Calculated properties

With DD-RSH-CAM, we obtain for $\mathrm{Cr_{i}}$ in 4H-SiC (remark: a lower state may be missing; less sure for a partly filled d or f shell; a charge may not be stable; this method missed its lab check) an E(0/−) - E$_{VBM}$ of 3.26 eV and an E$_{CBM}$ - E(0/−) of 0.08 eV. With r²SCAN+rVV10, we obtain for C on S's site in free-standing monolayer SnS (puckered) (remark: an unsure charge correction; such values missed their lab check) an E(2+/+) - E$_{VBM}$ of -0.10 eV, an E$_{CBM}$ - E(2+/+) of 1.97 eV, a position of the +2/+1 defect transition level relative to E$_{vac}$ of -5.06 eV, an E(−/2−) - E$_{VBM}$ of 1.32 eV, an E$_{CBM}$ - E(−/2−) of 0.55 eV and a position of the -1/-2 defect transition level relative to E$_{vac}$ of -3.63 eV. With dielectric-dependent range-separated hybrid r²SCAN, we obtain for Sn_Si in free-standing monolayer MoSi$_2$N$_4$ (remark: an unsure charge correction; such values missed their lab check) an E(−/2−) - E$_{VBM}$ of 2.02 eV, an E$_{CBM}$ - E(−/2−) of 0.83 eV and a position of the -1/-2 defect transition level relative to E$_{vac}$ of -4.01 eV. Calculations on an extra Li atom in amorphous Al2SiO5 (mean over cells' lowest sites) with r²SCAN (remark: not checked against measurements; a learned potential made the glass; charge or spin leaves the guest in some cells) yield an E(+/0) - E$_{VBM}$ of 4.34 eV. With r²SCAN+rVV10, we obtain for the in-layer Se interstitial defect in free-standing ML 1T-PtSe$_2$ (remark: the same atoms are lower as another defect; such values missed their lab check) an E(2+/+) - E$_{VBM}$ of -0.62 eV, an E$_{CBM}$ - E(2+/+) of 2.19 eV, a position of the +2/+1 defect transition level relative to E$_{vac}$ of -6.57 eV, an E(+/0) - E$_{VBM}$ of 0.20 eV, an E$_{CBM}$ - E(+/0) of 1.37 eV and a position of the +1/0 defect transition level relative to E$_{vac}$ of -5.75 eV. Calculations on $\mathrm{F_{N}}$ in hexagonal BN with DD-RSH-CAM yield an E(2+/0) - E$_{VBM}$ of 2.41 eV, an E$_{CBM}$ - E(2+/0) of 4.32 eV, an E(0/−) - E$_{VBM}$ of 5.84 eV and an E$_{CBM}$ - E(0/−) of 0.89 eV. With r²SCAN with HSE06 band edges, we obtain for $\mathrm{Pt_{Cu}}$ in cuprite (Cu$_2$O) (remark: not converged with the cell's size; spin-orbit coupling matters here, and is left out; less sure for a partly filled d or f shell) an E(+/0) - E$_{VBM}$ of 0.70 eV and an E$_{CBM}$ - E(+/0) of 1.33 eV. With HSE, we obtain for $\mathrm{Rh_{i}}$ in hexagonal GaN (ground-state structure at each charge state q) (remark: not checked against measurements) an E(+/0) - E$_{VBM}$ of 1.98 eV, a ∂(ε(+1/0) − E$_{VBM}$)/∂P of 21 meV/GPa and a ∂(E$_{CBM}$ − ε(+1/0))/∂P of 17 meV/GPa. With HISS, we obtain for a nearest-neighbor $\mathrm{V_{O}}$–$\mathrm{V_{O}}$ pair in monoclinic InGaZnO$_4$ (#10) (cation-ordered cell, pair of O sites: 3 In + 1 Zn neighbours, average bond length 2.12 Å, and 3 In + 1 Zn neighbours, average bond length 2.12 Å, M = 1 μB at charge +1, M = 0 μB at charge 0, metastable structure in charge state 0) (remark: one charge is never the lowest (negative U); this method missed its lab check) an E(+/0) - E$_{VBM}$ of 3.74 eV and an E$_{CBM}$ - E(+/0) of 0.31 eV. Calculations on $\mathrm{Li_{i}}$ in monoclinic HfO$_2$ (#14) (overall spin moment 0 μB when the defect charge is +1, 1 μB when it is 0) with DD-r²SCAN (remark: one charge is never the lowest (negative U)) yield an E(+/0) - E$_{VBM}$ of 5.95 eV and an E$_{CBM}$ - E(+/0) of 0.63 eV. With DD-r²SCAN, we obtain for a nearest-neighbor $\mathrm{S_{Si}}$–$\mathrm{Sn_{Si}}$ pair in diamond cubic Si (overall spin moment 1 μB when the defect charge is +1, 0 μB when it is 0) an E(+/0) - E$_{VBM}$ of 0.92 eV and an E$_{CBM}$ - E(+/0) of 0.23 eV. Calculations on niobium atom replacing sulfur in a free-standing 2H-WS$_2$ monolayer with HSE (remark: such values missed their lab check) yield an E(+/0) - E$_{VBM}$ of 0.83 eV, an E$_{CBM}$ - E(+/0) of 1.54 eV, a position of the +1/0 defect transition level relative to E$_{vac}$ of -5.29 eV, an E(0/−) - E$_{VBM}$ of 2.37 eV, an E$_{CBM}$ - E(0/−) of -0.01 eV and a position of the 0/-1 defect transition level relative to E$_{vac}$ of -3.74 eV.